Task: estimate the r2SCAN on r2SCAN+rVV10 geometries result for an N atom (in C2H7AlN; bonded to 2 H and Al; accepting 3 H bonds from N) of the adsorbed product of the step N-AlEt2* + NH3 → N-AlEt(NH2)* + C2H6 (earlier: AlEt3 monomer binds at N-H and loses Et as C2H6) on β-Si3N4(0001) termination carrying 6.0 NH2 + 6.0 NH per nm² (surface concentration Γ = 0.67 nm⁻²) (remark: the product may have lower forms).
Answer: Q_Bader of N (ground state) -1.50 e, q_Bader(N) with the core hole (hole charge included) -1.31 e and adsorbate Bader electron gain in the core-hole state (overstates charge transfer) 0.17